First-principles data

DD-PBE0 on HSE06 geometries run on diamond cubic Si in Fd-3m, Cu on Si's site, charge 0, spin 1/2, about Cs symmetry, nucleus: Si with 3 Si at 2.34 to 2.37 Å and 1 Cu at 2.37 Å, with the most spin, mean of 2 alike (remark: not the lowest state that a search found; not HSE06's ground state; may be spin-contaminated; sensitive to the k-mesh; rough, as it's sensitive to the k-mesh; the isotropic part lacks core polarization) finished: Si-29 contact hyperfine constant = -87.3 MHz, b(²⁹Si) (A∥ = a + 2b) = -21.6 MHz
r2SCAN on HSE06 geometries run on alpha-quartz SiO2, H–Hf defect pair (H_i–Hf_Si), charge 0, spin 1/2, about C1 symmetry, nucleus: Si with 4 O at 1.60 to 1.62 Å, 3.7 Å from the atom with the most spin (remark: this charge is never the stable one; the isotropic part lacks core polarization) finished: Si-29 contact hyperfine constant = -6.77 MHz, b(²⁹Si) (A∥ = a + 2b) = -0.90 MHz
DD-PBE0 on HSE06 geometries run on 4H-SiC in P63mc, Cl dopant on a C site (ClC), 4H polytype, charge 0, spin 1/2, on the hexagonal site of C, about Cs symmetry, nucleus: Si with 4 C at 1.89 to 1.90 Å and 1 Si at 2.64 Å, 2.64 Å from the atom with the most spin (remark: the isotropic part lacks core polarization) finished: Si-29 contact hyperfine constant = -25.4 MHz, b(²⁹Si) (A∥ = a + 2b) = -1.16 MHz
PBEsol on HSE06 geometries run on β-Si3N4, silicon–nitrogen divacancy (VSi–VN), charge +1, spin 1, on the N site with 3 Si at a mean 1.73 Å, about C1 symmetry, nucleus: Si with 4 N at 1.69 to 1.74 Å, 1.69 Å from the atom with the most spin (remark: the isotropic part lacks core polarization) finished: Si-29 contact hyperfine constant = 9.53 MHz, b(²⁹Si) (A∥ = a + 2b) = -1.12 MHz